Na2MgCl4 [Pbam] | r2SCAN+rVV10 | density ρ 2.32 g/cm^3 | energy above the lowest-energy combination of other phases 4 meV atom⁻¹ | E<sub>coh</sub> per atom 3.51 eV/atom
Ga<sub>2</sub>Te<sub>5</sub> (digallium pentatelluride) [No. 87] | r2SCAN+rVV10 | density ρ 5.87 g/cm^3 | energy above the lowest-energy combination of other phases -15 meV atom⁻¹ | E<sub>coh</sub> per atom 2.94 eV/atom; vs measured: density 5.85 g/cm³ (tetragonal)
zinc iron rhodium oxide (ZnFeRhO<sub>4</sub>) [No. 74] | r2SCAN+U | density ρ 6.29 g/cm^3 | energy above the lowest-energy combination of other phases -3 meV atom⁻¹
HfNiGa [P-62m] | r²SCAN | density ρ 11.26 g/cm^3 | energy above the lowest-energy combination of other phases -65 meV atom⁻¹ | E<sub>coh</sub> per atom 5.31 eV/atom | N(E<sub>F</sub>) 0.25 per eV per atom
strontium magnesium arsenide (SrMg<sub>2</sub>As<sub>2</sub>) [No. 164] | r²SCAN | density ρ 3.79 g/cm^3 | energy above the lowest-energy combination of other phases -125 meV atom⁻¹ | E<sub>coh</sub> per atom 3.35 eV/atom
intermetallic Rh<sub>6</sub>Ga<sub>5</sub> [No. 71] | r²SCAN | density ρ 10.31 g/cm^3 | energy above the lowest-energy combination of other phases 8 meV atom⁻¹ | E<sub>coh</sub> per atom 4.91 eV/atom | N(E<sub>F</sub>) 0.29 per eV per atom
La3RhPd [P21/c] | r²SCAN | density ρ 7.30 g/cm^3 | energy above the lowest-energy combination of other phases 28 meV atom⁻¹ | E<sub>coh</sub> per atom 4.95 eV/atom | N(E<sub>F</sub>) 0.84 per eV per atom
zirconium vanadium oxide (ZrV<sub>3</sub>O<sub>9</sub>) [No. 4] | r2SCAN+U | density ρ 3.71 g/cm^3 | energy above the lowest-energy combination of other phases 32 meV atom⁻¹